First-principles data

According to a collision-limit estimate on CCSD(T)//PBE0-D3(BJ), the gas-phase reaction LaCl2(NMe2) → LaCl2 + NMe2 (remark: not checked against measurements) has an upper limit of log10 k∞ (k∞ in s⁻¹) at 200 °C of -21.6, an upper limit of log10 k∞ (k∞ in s⁻¹) at 300 °C of -14.5 and an upper limit of log10 k∞ (k∞ in s⁻¹) at 400 °C of -9.5. At the a collision-limit estimate on CCSD(T)//PBE0-D3(BJ) level, the gas-phase reaction Hf(NMe2)4 → Hf(NMe2)3 + NMe2 (remark: not checked against measurements) shows an upper limit of log10 k∞ (k∞ in s⁻¹) at 200 °C of -24.3, an upper limit of log10 k∞ (k∞ in s⁻¹) at 300 °C of -16.7 and an upper limit of log10 k∞ (k∞ in s⁻¹) at 400 °C of -11.3.